wz-ZnO with Zr and compensating vacancies on 4.17% and 4.17% of the cation lattice sites, respectively, fully relaxed, single Zn44Zr2O48 SQS by r²SCAN+rVV10 (remark: not checked against measurements) -> c-axis longitudinal speed of sound under open-circuit conditions 5.70 km/s
wz-ZnO with Ga and compensating vacancies on 12.5% and 6.25% of the cation lattice sites, respectively, fully relaxed, single Zn39Ga6O48 SQS by GGA-PBEsol (remark: not checked against measurements) -> c-axis longitudinal speed of sound under open-circuit conditions 5.87 km/s